Calculated properties

[DEVSIM, from AMSET on r2SCAN's bands] dysprosium scandium sulfide (Dy3ScS6) in No. 206, carriers: electrons, level: amset, length: 16, thickness: 5, oxide: 1, gates: 2, supply: 0.7, off: -8: NMOS drive current = 612 μA/μm